Calculated properties

Task: estimate the CCSD(T) with measured sublimation enthalpies and rev-vdW-DF2's formation energy of the solid result for the reaction Ti(C6H6)2(gas) + 4 SiH2I2(gas) ⟶ TiSi2(solid) + 2 C6H6(gas) + 2 SiI4(gas) + 4 H2(gas).
Answer: reaction enthalpy at 298 K -1.99 eV

Q: What does ωB97M(2) with measured sublimation enthalpies and rev-vdW-DF2's formation energy of the solid give for the reaction Al(CH3CH(CH2)CH3)3(g) + Ru(CO)5(g) → RuAl(s) + 3 CH3C(CH2)CH3(g) + 5 CO(g) + 3/2 H2(g) (remark: the same calculation in ωB97M-V missed its lab check)?
A: The reaction enthalpy at 298 K is 3.12 eV.

Q: What does CCSD(T) with measured sublimation enthalpies and rev-vdW-DF2's formation energy of the solid give for the reaction Cu(P(CH3)3)(acac)(g) + 3 Al(CH3)3(g) → CuAl2(s) + Al(acac)(CH3)2(g) + P(CH3)3(g) + 7 CH3(g) (acac: acetylacetonate)?
A: The reaction enthalpy at 298 K is 9.23 eV.

Task: estimate the CCSD(T) with measured sublimation enthalpies result for the reaction Rh(EtCp)(chd)(g) + 13 HCOOH(g) → Rh(s) + 26 CO(g) + 43/2 H2(g) (chd: 1,3-cyclohexadiene).
Answer: reaction enthalpy at 298 K 18.72 eV

Q: What does ωB97M(2) with measured sublimation enthalpies give for the reaction Ru(tmm)(CO)3(g) + 4 H2O(g) → Ru(s) + 7 CO(g) + 7 H2(g) (tmm: trimethylenemethane) (remark: the same calculation in ωB97M-V missed its lab check)?
A: The reaction enthalpy at 298 K is 6.47 eV.

Q: What does ωB97M-V with measured sublimation enthalpies give for the reaction Ti(CH3)2Cp2(g) + 16 H2(g) → Ti(s) + 12 CH4(g) (remark: this method missed its lab check)?
A: The reaction enthalpy at 298 K is -10.87 eV.

Q: What does ωB97M-V with measured sublimation enthalpies give for the reaction Ir(hfac)(CO)2(g) + 1/2 N2H4(g) → Ir(s) + 2 CF3CHO(g) + HCN(g) + 2 CO(g) (hfac: hexafluoroacetylacetonate) (remark: this method missed its lab check)?
A: The reaction enthalpy at 298 K is 2.04 eV.

Q: What does ωB97M(2) with measured sublimation enthalpies give for the reaction Al(CH3CH(CH2)CH3)3(g) + 1/4 [CuCl]4(g) → Cu(s) + Al(CH3CH(CH2)CH3)2Cl(g) + CH3C(CH2)CH3(g) + 1/2 H2(g) (remark: the same calculation in ωB97M-V missed its lab check)?
A: The reaction enthalpy at 298 K is -0.32 eV.

Q: What does CCSD(T) with measured sublimation enthalpies and rev-vdW-DF2's formation energy of the solid give for the reaction TaCp(CO)4(g) + 2 SiH4(g) → TaSi2(s) + 5/2 C2H4(g) + 4 CO(g) + 3/2 H2(g)?
A: The reaction enthalpy at 298 K is 0.34 eV.

Task: estimate the CCSD(T) with measured sublimation enthalpies and rev-vdW-DF2's formation energy of the solid result for the reaction 5 Ti(N(CH3)2)2Cl2(g) + 22 SiHCl3(g) → Ti5Si3(s) + 19 SiCl4(g) + 10 CH3NCH2(g) + 16 H2(g).
Answer: reaction enthalpy at 298 K 14.13 eV

Q: What does ωB97M(2) with measured sublimation enthalpies and rev-vdW-DF2's formation energy of the solid give for the reaction CoCp(CO)2(g) + 2 SiH3CH3(g) → CoSi2(s) + CpH(g) + 2 CO(g) + 3/2 H2(g) + 2 CH4(g) (remark: the same calculation in ωB97M-V missed its lab check)?
A: The reaction enthalpy at 298 K is 0.80 eV.

Task: estimate the CCSD(T) with measured sublimation enthalpies result for the reaction Ni(acac)2(g) + SiH(CH3)3(g) → Ni(s) + SiH3OC(CH3)(CHC(CH3)(O))(g) + 7/2 C2H4(g) + CO2(g) (acac: acetylacetonate).
Answer: reaction enthalpy at 298 K 3.22 eV

Task: estimate the ωB97M-V with measured sublimation enthalpies and rev-vdW-DF2's formation energy of the solid result for the reaction 7 Al(CH3CH(CH2)CH3)3(g) + 2 Ni(CH2CHCH2)2(g) → Ni2Al3(s) + 4 Al(CH3CH(CH2)CH3)2(CH2CHCH2)(g) + 13 CH3C(CH2)CH3(g) + 13/2 H2(g) (remark: this method missed its lab check).
Answer: reaction enthalpy at 298 K 3.02 eV

Task: estimate the ωB97M(2) with measured sublimation enthalpies result for the overall reaction WO2Cl2(g) + 2NH3(g) = W(s) + N2(g) + 2HCl(g) + 2H2O(g) (remark: the same calculation in ωB97M-V missed its lab check).
Answer: reaction enthalpy at 298 K 1.80 eV

Task: estimate the ωB97M(2) with measured sublimation enthalpies and rev-vdW-DF2's formation energy of the solid result for the reaction Ni(CH2CHCH2)Cp(g) + 7/2 AlH3(N(CH3)3)(g) → NiAl3(s) + 1/2 AlCp(g) + 1/2 CpH(g) + 7/2 N(CH3)3(g) + C2H4(g) + 7/2 H2(g) + CH4(g) (remark: the same calculation in ωB97M-V missed its lab check).
Answer: reaction enthalpy at 298 K -0.78 eV

Task: estimate the ωB97M(2) with measured sublimation enthalpies result for the reaction CoCp(CO)2(g) + 5/2 HCHO(g) → Co(s) + 5/2 C2H2(g) + 9/2 CO(g) + 5/2 H2(g) (remark: the same calculation in ωB97M-V missed its lab check).
Answer: reaction enthalpy at 298 K 7.63 eV

Q: What does ωB97M-V with measured sublimation enthalpies give for PtF6(gas) + Al(CH3)3(gas) → Pt(solid) + AlF3(gas) + 3 CH3F(gas) (remark: this method missed its lab check)?
A: The reaction enthalpy at 298 K is -13.42 eV.

Q: What does CCSD(T) with measured sublimation enthalpies and rev-vdW-DF2's formation energy of the solid give for the reaction Mo(CO)6(gas) + 6 SiH2I2(gas) ⟶ MoSi2(solid) + 4 SiHI3(gas) + 6 CO(gas) + 4 H2(gas)?
A: The reaction enthalpy at 298 K is 0.58 eV.

Task: estimate the ωB97M(2) with measured sublimation enthalpies and rev-vdW-DF2's formation energy of the solid result for the reaction 1/2 [ScCl3]2(g) + 12 Al(CH3)2Cl(g) → Al3Sc(s) + 6 Al(CH3)Cl2(g) + 3 AlCl(g) + 18 CH3(g) (remark: the same calculation in ωB97M-V missed its lab check).
Answer: reaction enthalpy at 298 K 37.19 eV

Q: What does ωB97M-V with measured sublimation enthalpies and rev-vdW-DF2's formation energy of the solid give for the reaction Ni(iPr-dad)2(g) + Si2H6(g) → NiSi2(s) + 2 iPr-dad(g) + 3 H2(g) (iPr-dad: 1,4-diisopropyl-1,4-diazabutadiene) (remark: this method missed its lab check)?
A: The reaction enthalpy at 298 K is -1.41 eV.